With HSE06, we obtain for trigonal Hf1 Mo1 S3 Te1 in P3m1 ((0001) biaxial strain, ε = +1.6%) a mean density of states in a window of roughly ±0.2 eV centred on E_F of 0.240 states/eV per atom.
Calculations on Ag2Zn5Al in I4/mmm with LDA yield a mean density of states in a window of roughly ±0.2 eV centred on E_F of 0.320 states/eV per atom.